Calculated properties

Compound & Symmetry & Case & Method & Result \\
\hline
monoclinic ZrSrSi$_2$O$_7$ & C2 & lattice fixed to that of SrZrGe$_2$O$_7$ & DFT (r2SCAN) & mean distance to the closest neighbouring atom 1.765 Å; mean distance between the silicon site and the 4 closest atoms 1.657 Å \\
orthorhombic ZnCsI$_3$ & Cmc2$_1$ & P = 3 GPa & DFT (r2SCAN) & minimum optical phonon frequency ω$_{min}$ at the Γ point (imaginary modes negative) 25.03 cm-1; ⟨ε$_∞$⟩ 4.056; static refractive index n(0) averaged over directions 2.014 \\
NaBiF4 & I41/amd & - & hybrid DFT (HSE06) & average electron effective mass 1.05 mₑ \\
tetragonal strontium indium sulfide (SrIn$_2$S$_4$) & I422 & - & DFT-PBEsol & average electron effective mass 0.27 mₑ \\